RPBE//r2SCAN+rVV10 predicts that the removal of one surface atom as Co(g) on initially bare CoSi2(111), ending in a Si-Co-Si trilayer, after adsorbing 3.6 H per nm² (1.10 nm² cell) (remark: not checked against measurements; an upper bound) has an E_rem, lowest value among the sites found, any ligands sourced from the surface of 6.00 eV.